Relaxed structures from a DFT study of Hf at the Σ3 (110) twist grain boundary in bcc Mo

They can include metastable forms and reference structures, such as a clean host or a free molecule. Learned potentials proposed many of the starting structures, and made any amorphous part.

A periodic cell (HfMo155), relaxed in r2SCAN with the first 24 atoms held:
156
Lattice="7.7178 5.4573 0 -7.7178 5.4573 0 -1.2939 -1.0299 29.1011" pbc="T T T"
Mo -3.859 4.106 0.008
Mo 3.859 4.106 0.008
Mo -3.859 6.834 0.008
Mo 3.859 6.834 0.008
Mo -1.278 2.285 0.075
Mo 1.276 3.164 0.08
Mo -1.278 5.014 0.075
Mo 6.44 5.014 0.075
Mo -6.442 5.892 0.08
Mo 1.276 5.893 0.08
Mo -1.278 7.742 0.075
Mo 1.276 8.621 0.08
Mo -3.873 1.317 26.81
Mo 1.288 2.204 26.816
Mo -3.873 4.046 26.81
Mo 3.845 4.046 26.81
Mo -6.43 4.932 26.816
Mo 1.288 4.933 26.816
Mo -3.873 6.774 26.81
Mo 1.288 7.661 26.816
Mo -1.293 0.379 26.88
Mo -1.293 3.108 26.88
Mo -1.293 5.836 26.88
Mo -1.293 8.565 26.88
Mo 0.001 1.355 2.283
Mo 2.575 2.269 2.27
Mo -2.573 3.173 2.269
Mo 0 4.083 2.283
Mo -5.143 4.997 2.269
Mo 2.575 4.997 2.27
Mo -2.574 5.902 2.269
Mo 5.144 5.901 2.27
Mo 0.001 6.812 2.282
Mo 2.575 7.726 2.27
Mo -2.573 8.631 2.269
Mo 0.001 9.54 2.283
Mo -1.287 2.261 4.496
Mo 1.289 3.165 4.495
Mo -3.858 4.078 4.49
Mo 3.859 4.079 4.491
Mo -1.287 4.99 4.495
Mo 6.43 4.99 4.495
Mo -6.43 5.895 4.496
Mo 1.288 5.894 4.495
Mo -3.858 6.807 4.489
Mo 3.86 6.808 4.489
Mo -1.287 7.719 4.495
Mo 1.288 8.623 4.494
Mo 0.001 1.341 6.72
Mo 2.575 2.253 6.724
Mo -2.574 3.162 6.721
Mo 0 4.072 6.72
Mo -5.141 4.981 6.721
Mo 2.577 4.981 6.72
Mo -2.576 5.892 6.721
Mo 5.143 5.891 6.722
Mo 0 6.799 6.721
Mo 2.575 7.708 6.721
Mo -2.575 8.621 6.721
Mo 0 9.529 6.721
Mo 1.291 3.151 8.945
Mo -3.86 4.063 8.95
Mo -1.286 4.978 8.945
Mo 6.429 4.978 8.95
Mo 1.287 5.879 8.948
Mo -1.288 7.707 8.947
Mo 1.286 8.611 8.943
Mo -1.287 2.251 8.951
Mo 3.861 4.065 8.956
Mo -6.432 5.881 8.95
Mo -3.857 6.793 8.954
Mo 3.858 6.792 8.951
Mo -0.001 1.329 11.165
Mo 2.575 2.241 11.179
Mo -2.578 3.136 11.163
Mo 0.001 4.059 11.165
Mo -5.148 4.969 11.162
Mo 2.579 4.972 11.176
Mo -2.577 5.879 11.161
Mo 5.148 5.875 11.181
Mo 0.004 6.795 11.156
Mo 2.572 7.697 11.169
Mo -2.571 8.604 11.181
Mo -0.006 9.51 11.166
Mo -1.228 4.957 13.297
Mo -1.277 2.26 13.386
Mo 1.297 3.113 13.374
Mo -3.893 4.044 13.392
Mo 3.86 4.056 13.44
Mo 6.438 4.977 13.384
Mo -6.45 5.85 13.36
Mo 1.293 5.858 13.372
Mo -3.86 6.779 13.434
Mo 3.859 6.784 13.442
Mo -1.282 7.683 13.387
Mo 1.266 8.583 13.369
Mo 0.013 1.318 15.682
Mo -5.126 3.141 15.74
Mo 0.075 4.034 15.681
Hf -2.555 5.014 15.701
Mo -5.179 5.894 15.746
Mo 2.586 5.868 15.75
Mo 0.021 6.792 15.678
Mo 0.009 9.513 15.676
Mo -2.578 2.201 15.756
Mo 2.582 3.15 15.754
Mo 5.139 4.985 15.758
Mo -2.579 7.789 15.762
Mo -1.277 3.141 17.942
Mo 1.291 7.698 17.945
Mo -1.272 0.406 17.959
Mo 1.288 2.243 17.965
Mo -3.87 4.046 17.992
Mo 3.858 4.069 17.974
Mo -6.431 4.971 17.95
Mo 1.292 4.969 17.952
Mo -1.261 5.885 17.985
Mo -3.853 6.787 17.956
Mo 3.865 6.78 17.961
Mo -1.277 8.609 17.955
Mo 0.001 1.322 20.168
Mo -2.564 2.23 20.177
Mo -5.142 3.14 20.164
Mo 2.573 3.138 20.175
Mo 0.003 4.046 20.175
Mo -2.567 4.963 20.177
Mo 5.151 4.964 20.174
Mo -5.149 5.874 20.182
Mo 2.569 5.871 20.176
Mo 0 6.78 20.16
Mo -2.572 7.697 20.177
Mo 0.005 9.505 20.168
Mo -1.285 0.404 22.409
Mo -3.859 1.319 22.397
Mo 1.282 2.222 22.405
Mo -1.286 3.133 22.408
Mo -3.858 4.047 22.4
Mo 3.859 4.048 22.403
Mo -6.432 4.949 22.395
Mo 1.281 4.951 22.397
Mo -1.288 5.861 22.407
Mo -3.858 6.776 22.401
Mo 1.282 7.678 22.406
Mo -1.285 8.59 22.405
Mo -0.005 1.309 24.619
Mo -2.574 2.214 24.622
Mo -5.15 3.13 24.608
Mo 2.568 3.13 24.609
Mo -7.724 4.04 24.625
Mo -0.006 4.04 24.623
Mo -2.574 4.943 24.619
Mo 5.144 4.943 24.619
Mo -5.149 5.857 24.612
Mo 2.569 5.857 24.614
Mo -0.005 6.768 24.62
Mo -2.574 7.671 24.622

A periodic cell (HfMo155), relaxed in r2SCAN with the first 24 atoms held:
156
Lattice="7.7178 5.4573 0 -7.7178 5.4573 0 -1.2939 -1.0299 29.1011" pbc="T T T"
Mo -3.859 4.106 0.008
Mo 3.859 4.106 0.008
Mo -3.859 6.834 0.008
Mo 3.859 6.834 0.008
Mo -1.278 2.285 0.075
Mo 1.276 3.164 0.08
Mo -1.278 5.014 0.075
Mo 6.44 5.014 0.075
Mo -6.442 5.892 0.08
Mo 1.276 5.893 0.08
Mo -1.278 7.742 0.075
Mo 1.276 8.621 0.08
Mo -3.873 1.317 26.81
Mo 1.288 2.204 26.816
Mo -3.873 4.046 26.81
Mo 3.845 4.046 26.81
Mo -6.43 4.932 26.816
Mo 1.288 4.933 26.816
Mo -3.873 6.774 26.81
Mo 1.288 7.661 26.816
Mo -1.293 0.379 26.88
Mo -1.293 3.108 26.88
Mo -1.293 5.836 26.88
Mo -1.293 8.565 26.88
Mo 0 1.362 2.285
Mo 2.575 2.277 2.269
Mo -2.574 3.181 2.27
Mo -0.001 4.091 2.283
Mo -5.143 5.005 2.271
Mo 2.575 5.006 2.27
Mo -2.573 5.91 2.266
Mo 5.144 5.91 2.269
Mo 0 6.819 2.284
Mo 2.574 7.734 2.266
Mo -2.574 8.638 2.27
Mo 0 9.548 2.283
Mo -1.288 2.277 4.496
Mo 1.287 3.182 4.495
Mo -3.859 4.094 4.484
Mo 3.858 4.093 4.487
Mo -1.288 5.005 4.498
Mo 6.429 5.005 4.496
Mo -6.431 5.91 4.495
Mo 1.288 5.911 4.494
Mo -3.861 6.82 4.492
Mo 3.86 6.824 4.492
Mo -1.289 7.733 4.495
Mo 1.287 8.639 4.497
Mo -0.001 1.366 6.718
Mo 2.577 2.28 6.718
Mo -2.575 3.186 6.731
Mo 0.002 4.099 6.719
Mo -5.144 5.003 6.732
Mo 2.575 5.004 6.722
Mo -2.578 5.911 6.724
Mo 5.139 5.908 6.716
Mo -0.001 6.823 6.724
Mo 2.576 7.734 6.726
Mo -2.577 8.641 6.72
Mo -0.005 9.546 6.719
Mo -1.313 2.291 8.912
Mo 3.857 4.095 8.946
Mo -6.409 5.899 8.912
Mo 1.29 5.918 8.949
Mo -1.294 7.729 8.95
Mo 1.291 3.191 8.951
Mo -3.861 4.095 8.963
Mo -1.291 5.014 8.955
Mo 6.423 4.999 8.952
Mo -3.855 6.824 8.956
Mo 3.851 6.824 8.956
Mo 1.287 8.633 8.954
Hf -0.002 1.367 11.175
Mo 2.617 2.298 11.184
Mo -2.581 3.183 11.19
Mo -0.007 4.143 11.175
Mo -5.142 5.007 11.19
Mo 2.58 5.018 11.189
Mo -2.579 5.912 11.188
Mo 5.098 5.893 11.184
Mo -0.002 6.826 11.173
Mo 2.574 7.735 11.189
Mo -2.584 8.63 11.189
Mo 0.003 9.508 11.174
Mo -1.311 2.294 13.437
Mo 1.277 3.171 13.393
Mo -1.277 5.033 13.386
Mo 6.437 5.032 13.388
Mo -6.412 5.911 13.44
Mo 1.279 5.908 13.398
Mo -1.282 7.75 13.392
Mo 1.273 8.626 13.392
Mo -3.862 4.082 13.459
Mo 3.856 4.081 13.472
Mo -3.852 6.812 13.461
Mo 3.849 6.809 13.462
Mo -0.006 1.313 15.699
Mo -0.003 4.042 15.698
Mo -0.005 6.77 15.693
Mo -0.007 9.499 15.697
Mo -2.595 2.223 15.766
Mo -5.149 3.101 15.759
Mo 2.573 3.097 15.759
Mo -2.58 4.939 15.75
Mo 5.133 4.942 15.752
Mo -5.135 5.817 15.771
Mo 2.575 5.828 15.766
Mo -2.587 7.672 15.759
Mo -1.293 0.388 17.953
Mo 1.281 2.21 17.953
Mo -1.289 3.115 17.956
Mo -3.863 4.025 17.967
Mo 3.855 4.025 17.963
Mo -6.441 4.941 17.956
Mo 1.278 4.939 17.953
Mo -1.29 5.844 17.953
Mo -3.86 6.754 17.966
Mo 3.852 6.753 17.967
Mo 1.278 7.669 17.953
Mo -1.29 8.573 17.953
Mo -0.007 1.3 20.168
Mo -2.575 2.212 20.175
Mo -5.153 3.115 20.173
Mo 2.566 3.115 20.174
Mo -0.006 4.029 20.167
Mo -2.575 4.94 20.174
Mo 5.142 4.94 20.175
Mo -5.152 5.844 20.174
Mo 2.565 5.844 20.173
Mo -0.007 6.757 20.167
Mo -2.575 7.669 20.174
Mo -0.008 9.485 20.167
Mo -1.292 0.389 22.407
Mo -3.864 1.302 22.401
Mo 1.277 2.206 22.4
Mo -1.292 3.118 22.407
Mo -3.863 4.031 22.401
Mo 3.854 4.031 22.4
Mo -6.441 4.934 22.401
Mo 1.277 4.934 22.4
Mo -1.291 5.847 22.407
Mo -3.864 6.76 22.401
Mo 1.277 7.663 22.4
Mo -1.292 8.576 22.407
Mo -0.008 1.303 24.621
Mo -2.576 2.206 24.621
Mo -5.153 3.121 24.609
Mo 2.565 3.121 24.61
Mo -7.726 4.032 24.621
Mo -0.008 4.031 24.621
Mo -2.577 4.934 24.62
Mo 5.141 4.934 24.62
Mo -5.153 5.85 24.609
Mo 2.565 5.85 24.609
Mo -0.008 6.76 24.62
Mo -2.577 7.663 24.62

A periodic cell (HfMo155), relaxed in r2SCAN with the first 24 atoms held:
156
Lattice="7.7178 5.4573 0 -7.7178 5.4573 0 -1.2939 -1.0299 29.1011" pbc="T T T"
Mo -3.859 4.106 0.008
Mo 3.859 4.106 0.008
Mo -3.859 6.834 0.008
Mo 3.859 6.834 0.008
Mo -1.278 2.285 0.075
Mo 1.276 3.164 0.08
Mo -1.278 5.014 0.075
Mo 6.44 5.014 0.075
Mo -6.442 5.892 0.08
Mo 1.276 5.893 0.08
Mo -1.278 7.742 0.075
Mo 1.276 8.621 0.08
Mo -3.873 1.317 26.81
Mo 1.288 2.204 26.816
Mo -3.873 4.046 26.81
Mo 3.845 4.046 26.81
Mo -6.43 4.932 26.816
Mo 1.288 4.933 26.816
Mo -3.873 6.774 26.81
Mo 1.288 7.661 26.816
Mo -1.293 0.379 26.88
Mo -1.293 3.108 26.88
Mo -1.293 5.836 26.88
Mo -1.293 8.565 26.88
Mo 0 1.364 2.283
Mo 2.575 2.279 2.271
Mo -2.575 3.181 2.266
Mo 0 4.093 2.284
Mo -5.143 5.007 2.269
Mo 2.574 5.007 2.269
Mo -2.574 5.911 2.271
Mo 5.144 5.912 2.27
Mo 0.001 6.822 2.28
Mo 2.574 7.736 2.271
Mo -2.574 8.639 2.269
Mo 0 9.549 2.284
Mo -1.287 2.282 4.498
Mo 1.289 3.183 4.495
Mo -3.859 4.098 4.493
Mo 3.859 4.097 4.49
Mo -1.288 5.009 4.49
Mo 6.43 5.009 4.493
Mo -6.431 5.912 4.495
Mo 1.288 5.912 4.497
Mo -3.86 6.825 4.491
Mo 3.859 6.826 4.489
Mo -1.29 7.736 4.498
Mo 1.287 8.64 4.494
Mo -0.004 1.365 6.717
Mo 2.574 2.279 6.719
Mo -2.575 3.193 6.725
Mo 0 4.099 6.731
Mo -5.148 5.002 6.72
Mo 2.578 5.012 6.72
Mo -2.579 5.918 6.73
Mo 5.142 5.92 6.721
Mo -0.003 6.825 6.726
Mo 2.575 7.736 6.725
Mo -2.574 8.653 6.716
Mo -0.002 9.555 6.722
Mo 1.263 3.2 8.915
Mo 6.428 5.014 8.942
Mo -3.839 6.816 8.918
Mo 1.28 8.64 8.95
Mo -1.296 2.285 8.952
Mo -3.861 4.094 8.96
Mo 3.862 4.107 8.956
Mo -1.289 5.012 8.959
Mo -6.438 5.912 8.953
Mo 1.285 5.924 8.953
Mo 3.861 6.836 8.954
Mo -1.284 7.742 8.95
Mo -0.048 1.361 11.175
Hf 2.572 2.292 11.196
Mo -2.577 3.19 11.189
Mo -0.006 4.108 11.177
Mo -5.147 4.974 11.188
Mo 2.568 5.063 11.184
Mo -2.575 5.917 11.186
Mo 5.147 5.926 11.189
Mo -0.006 6.834 11.176
Mo 2.571 7.745 11.187
Mo -2.532 8.666 11.182
Mo -0.012 9.551 11.177
Mo -1.284 2.307 13.391
Mo 1.253 3.197 13.443
Mo -1.282 5.037 13.384
Mo 6.438 5.036 13.402
Mo -6.447 5.902 13.397
Mo 1.273 5.918 13.39
Mo -1.277 7.766 13.392
Mo 1.27 8.633 13.396
Mo -3.86 4.081 13.46
Mo 3.859 4.085 13.465
Mo -3.836 6.803 13.504
Mo 3.859 6.818 13.46
Mo -0.011 1.308 15.702
Mo -0.006 4.037 15.682
Mo -0.004 6.769 15.689
Mo -0.007 9.496 15.695
Mo -2.589 2.209 15.754
Mo -5.144 3.097 15.762
Mo 2.583 3.092 15.778
Mo -2.587 4.936 15.754
Mo 5.126 4.936 15.754
Mo -5.149 5.824 15.771
Mo 2.57 5.823 15.759
Mo -2.579 7.664 15.763
Mo -1.293 0.382 17.953
Mo 1.275 2.21 17.954
Mo -1.293 3.111 17.953
Mo -3.864 4.019 17.964
Mo 3.854 4.021 17.964
Mo -6.44 4.936 17.954
Mo 1.277 4.936 17.953
Mo -1.289 5.837 17.952
Mo -3.863 6.746 17.968
Mo 3.853 6.749 17.963
Mo 1.278 7.665 17.951
Mo -1.291 8.569 17.952
Mo -0.008 1.296 20.167
Mo -2.577 2.208 20.174
Mo -5.153 3.112 20.173
Mo 2.564 3.111 20.173
Mo -0.008 4.025 20.168
Mo -2.576 4.936 20.175
Mo 5.141 4.937 20.174
Mo -5.154 5.84 20.174
Mo 2.564 5.84 20.172
Mo -0.008 6.753 20.167
Mo -2.576 7.665 20.174
Mo -0.008 9.482 20.167
Mo -1.292 0.387 22.406
Mo -3.864 1.3 22.401
Mo 1.276 2.203 22.4
Mo -1.292 3.116 22.406
Mo -3.865 4.029 22.401
Mo 3.853 4.029 22.401
Mo -6.442 4.932 22.4
Mo 1.276 4.932 22.4
Mo -1.292 5.845 22.406
Mo -3.864 6.757 22.401
Mo 1.276 7.661 22.4
Mo -1.292 8.573 22.407
Mo -0.009 1.302 24.621
Mo -2.577 2.204 24.62
Mo -5.154 3.12 24.609
Mo 2.564 3.12 24.609
Mo -7.726 4.03 24.62
Mo -0.009 4.03 24.62
Mo -2.577 4.933 24.621
Mo 5.141 4.933 24.62
Mo -5.153 5.849 24.61
Mo 2.564 5.848 24.609
Mo -0.009 6.759 24.62
Mo -2.577 7.662 24.62

A periodic cell (HfMo155), relaxed in r2SCAN with the first 24 atoms held:
156
Lattice="7.7178 5.4573 0 -7.7178 5.4573 0 -1.2939 -1.0299 29.1011" pbc="T T T"
Mo -3.859 4.106 0.008
Mo 3.859 4.106 0.008
Mo -3.859 6.834 0.008
Mo 3.859 6.834 0.008
Mo -1.278 2.285 0.075
Mo 1.276 3.164 0.08
Mo -1.278 5.014 0.075
Mo 6.44 5.014 0.075
Mo -6.442 5.892 0.08
Mo 1.276 5.893 0.08
Mo -1.278 7.742 0.075
Mo 1.276 8.621 0.08
Mo -3.873 1.317 26.81
Mo 1.288 2.204 26.816
Mo -3.873 4.046 26.81
Mo 3.845 4.046 26.81
Mo -6.43 4.932 26.816
Mo 1.288 4.933 26.816
Mo -3.873 6.774 26.81
Mo 1.288 7.661 26.816
Mo -1.293 0.379 26.88
Mo -1.293 3.108 26.88
Mo -1.293 5.836 26.88
Mo -1.293 8.565 26.88
Mo 0 1.364 2.284
Mo 2.574 2.278 2.27
Mo -2.574 3.182 2.27
Mo 0 4.092 2.283
Mo -5.143 5.007 2.27
Mo 2.575 5.007 2.27
Mo -2.574 5.911 2.27
Mo 5.144 5.911 2.27
Mo 0 6.821 2.283
Mo 2.574 7.736 2.27
Mo -2.574 8.64 2.269
Mo 0 9.55 2.283
Mo -1.288 2.28 4.496
Mo 1.287 3.184 4.495
Mo -3.86 4.096 4.49
Mo 3.858 4.096 4.49
Mo -1.288 5.008 4.496
Mo 6.429 5.008 4.496
Mo -6.431 5.912 4.495
Mo 1.287 5.912 4.495
Mo -3.86 6.825 4.49
Mo 3.858 6.825 4.49
Mo -1.289 7.737 4.495
Mo 1.287 8.641 4.495
Mo -0.002 1.37 6.722
Mo 2.573 2.278 6.723
Mo -2.578 3.19 6.721
Mo -0.002 4.098 6.722
Mo -5.144 5.007 6.723
Mo 2.574 5.007 6.723
Mo -2.578 5.919 6.721
Mo 5.14 5.919 6.721
Mo -0.002 6.827 6.722
Mo 2.573 7.735 6.723
Mo -2.578 8.647 6.721
Mo -0.002 9.556 6.722
Mo -1.291 2.284 8.949
Mo 1.284 3.188 8.948
Mo -1.291 5.013 8.949
Mo 6.427 5.013 8.949
Mo -6.434 5.917 8.948
Mo 1.285 5.917 8.948
Mo -1.291 7.742 8.948
Mo 1.285 8.646 8.947
Mo -3.862 4.1 8.954
Mo 3.856 4.1 8.954
Mo -3.862 6.829 8.954
Mo 3.856 6.829 8.954
Mo -0.005 1.376 11.162
Mo 2.569 2.285 11.174
Mo -2.578 3.189 11.175
Mo -0.004 4.104 11.161
Mo -5.15 5.013 11.174
Mo 2.569 5.013 11.175
Mo -2.58 5.916 11.174
Mo 5.14 5.918 11.176
Mo -0.003 6.836 11.159
Mo 2.572 7.745 11.176
Mo -2.578 8.647 11.173
Mo -0.003 9.563 11.161
Mo -1.283 2.306 13.369
Mo 1.269 3.182 13.372
Mo -3.861 4.087 13.447
Mo 3.855 4.086 13.434
Mo -1.272 5.038 13.353
Mo 6.437 5.034 13.367
Mo -6.445 5.909 13.372
Mo 1.282 5.911 13.364
Mo -3.867 6.816 13.427
Mo 3.857 6.813 13.44
Mo -1.286 7.763 13.358
Mo 1.274 8.639 13.374
Mo 0.022 6.779 15.625
Mo -0.002 1.306 15.669
Mo -2.587 2.199 15.735
Mo -5.146 3.092 15.745
Mo 2.574 3.093 15.726
Mo -0.001 4.04 15.663
Mo -2.608 4.92 15.685
Mo 5.127 4.941 15.73
Mo -5.149 5.822 15.737
Mo 2.578 5.821 15.736
Mo -2.591 7.673 15.728
Mo -0.005 9.501 15.668
Mo -1.29 0.38 17.941
Mo 1.285 2.199 17.938
Mo -1.293 3.061 17.942
Mo -3.864 4.016 17.948
Mo 3.845 4.03 17.949
Mo -6.44 4.935 17.938
Mo 1.325 4.916 17.944
Hf -1.288 5.833 17.93
Mo 3.853 6.748 17.95
Mo 1.28 7.667 17.941
Mo -1.29 8.608 17.938
Mo -3.91 6.765 17.95
Mo -0.002 1.288 20.167
Mo -2.575 2.201 20.169
Mo -5.151 3.112 20.163
Mo 2.566 3.11 20.179
Mo -0.002 4.018 20.165
Mo -2.598 4.926 20.206
Mo 5.137 4.942 20.172
Mo -5.158 5.84 20.17
Mo 2.57 5.84 20.172
Mo 0.016 6.766 20.203
Mo -2.58 7.671 20.169
Mo -0.007 9.488 20.162
Mo -1.291 0.386 22.405
Mo -3.865 1.303 22.397
Mo 1.278 2.202 22.401
Mo -1.288 3.111 22.409
Mo -3.863 4.028 22.391
Mo 3.853 4.029 22.401
Mo -6.439 4.929 22.397
Mo 1.28 4.926 22.405
Mo -1.292 5.844 22.41
Mo -3.867 6.763 22.406
Mo 1.275 7.661 22.391
Mo -1.296 8.578 22.408
Mo -0.007 1.3 24.621
Mo -2.577 2.206 24.618
Mo -5.153 3.12 24.616
Mo 2.565 3.12 24.613
Mo -7.726 4.029 24.618
Mo -0.008 4.029 24.621
Mo -2.576 4.934 24.62
Mo 5.14 4.935 24.621
Mo -5.151 5.846 24.607
Mo 2.563 5.85 24.606
Mo -0.009 6.758 24.62
Mo -2.577 7.663 24.621

A periodic cell (HfMo155), relaxed in r2SCAN with the first 24 atoms held:
156
Lattice="7.7178 5.4573 0 -7.7178 5.4573 0 -1.2939 -1.0299 29.1011" pbc="T T T"
Mo -3.859 4.106 0.008
Mo 3.859 4.106 0.008
Mo -3.859 6.834 0.008
Mo 3.859 6.834 0.008
Mo -1.278 2.285 0.075
Mo 1.276 3.164 0.08
Mo -1.278 5.014 0.075
Mo 6.44 5.014 0.075
Mo -6.442 5.892 0.08
Mo 1.276 5.893 0.08
Mo -1.278 7.742 0.075
Mo 1.276 8.621 0.08
Mo -3.873 1.317 26.81
Mo 1.288 2.204 26.816
Mo -3.873 4.046 26.81
Mo 3.845 4.046 26.81
Mo -6.43 4.932 26.816
Mo 1.288 4.933 26.816
Mo -3.873 6.774 26.81
Mo 1.288 7.661 26.816
Mo -1.293 0.379 26.88
Mo -1.293 3.108 26.88
Mo -1.293 5.836 26.88
Mo -1.293 8.565 26.88
Mo 0 1.359 2.28
Mo 2.575 2.274 2.271
Mo -2.573 3.178 2.269
Mo 0.001 4.088 2.284
Mo -5.142 5.003 2.269
Mo 2.576 5.004 2.266
Mo -2.573 5.906 2.271
Mo 5.145 5.906 2.271
Mo 0 6.816 2.282
Mo 2.575 7.731 2.27
Mo -2.574 8.635 2.269
Mo 0.001 9.546 2.284
Mo -1.287 2.272 4.498
Mo 1.288 3.175 4.489
Mo -3.859 4.086 4.49
Mo 3.86 4.086 4.492
Mo -1.289 5 4.496
Mo 6.431 5.001 4.495
Mo -6.428 5.905 4.497
Mo 1.287 5.902 4.497
Mo -3.857 6.816 4.491
Mo 3.859 6.815 4.489
Mo -1.287 7.729 4.496
Mo 1.288 8.632 4.492
Mo 0.002 1.359 6.725
Mo 2.578 2.266 6.731
Mo -2.579 3.171 6.718
Mo -0.001 4.085 6.731
Mo -5.144 4.989 6.717
Mo 2.574 4.991 6.727
Mo -2.575 5.905 6.717
Mo 5.142 5.905 6.723
Mo 0.003 6.819 6.717
Mo 2.575 7.721 6.722
Mo -2.571 8.639 6.719
Mo 0.001 9.543 6.721
Mo -1.266 4.984 8.915
Mo -6.435 5.9 8.949
Mo -3.881 6.825 8.918
Mo 1.287 8.627 8.941
Mo -1.288 2.26 8.954
Mo 1.286 3.171 8.958
Mo -3.865 4.076 8.956
Mo 3.859 4.09 8.96
Mo 6.436 5.001 8.951
Mo 1.293 5.899 8.951
Mo 3.854 6.805 8.954
Mo -1.282 7.731 8.953
Mo 0.002 1.353 11.175
Mo 2.571 2.266 11.187
Mo -2.573 3.121 11.183
Mo 0.003 4.079 11.177
Mo -5.189 4.974 11.182
Mo 2.574 4.992 11.19
Hf -2.576 5.892 11.194
Mo 5.143 5.895 11.187
Mo 0.044 6.826 11.174
Mo 2.567 7.714 11.189
Mo -2.574 8.666 11.188
Mo 0.009 9.55 11.175
Mo -1.273 2.271 13.384
Mo 1.282 3.152 13.388
Mo -1.254 4.989 13.439
Mo 6.446 5.015 13.391
Mo -6.442 5.882 13.395
Mo 1.281 5.885 13.395
Mo -1.273 7.745 13.391
Mo 1.278 8.612 13.404
Mo -3.86 4.071 13.465
Mo 3.857 4.076 13.461
Mo -3.883 6.811 13.506
Mo 3.856 6.796 13.461
Mo -0.004 1.32 15.688
Mo -0.003 4.054 15.68
Mo 0.004 6.781 15.702
Mo -0.001 9.506 15.693
Mo -2.58 2.228 15.753
Mo -5.135 3.117 15.761
Mo 2.578 3.118 15.763
Mo -2.593 4.961 15.772
Mo 5.135 4.956 15.756
Mo -5.148 5.848 15.77
Mo 2.58 5.843 15.762
Mo -2.577 7.686 15.766
Mo -1.287 0.398 17.951
Mo 1.279 2.228 17.952
Mo -1.287 3.127 17.953
Mo -3.86 4.038 17.964
Mo 3.858 4.039 17.965
Mo -6.436 4.953 17.952
Mo 1.284 4.952 17.953
Mo -1.285 5.853 17.954
Mo -3.861 6.771 17.968
Mo 3.859 6.767 17.963
Mo 1.283 7.682 17.953
Mo -1.287 8.585 17.954
Mo -0.004 1.309 20.166
Mo -2.572 2.222 20.173
Mo -5.15 3.125 20.173
Mo 2.567 3.126 20.174
Mo -0.004 4.038 20.168
Mo -2.573 4.95 20.174
Mo 5.145 4.95 20.174
Mo -5.151 5.854 20.173
Mo 2.568 5.854 20.173
Mo -0.004 6.767 20.167
Mo -2.573 7.679 20.175
Mo -0.005 9.495 20.167
Mo -1.289 0.396 22.406
Mo -3.862 1.309 22.401
Mo 1.279 2.213 22.4
Mo -1.29 3.125 22.406
Mo -3.862 4.038 22.401
Mo 3.856 4.038 22.401
Mo -6.439 4.942 22.4
Mo 1.278 4.941 22.4
Mo -1.29 5.854 22.407
Mo -3.862 6.767 22.401
Mo 1.279 7.67 22.4
Mo -1.289 8.583 22.406
Mo -0.008 1.306 24.62
Mo -2.576 2.21 24.62
Mo -5.152 3.124 24.609
Mo 2.565 3.125 24.609
Mo -7.725 4.035 24.62
Mo -0.007 4.035 24.62
Mo -2.576 4.938 24.621
Mo 5.142 4.938 24.62
Mo -5.152 5.853 24.609
Mo 2.566 5.853 24.609
Mo -0.008 6.764 24.621
Mo -2.576 7.667 24.621
